orthorhombic Al3OY6 (space group Cmc2_1) by DFT (r2SCAN) -> atomic volume 25.6 Å³ per atom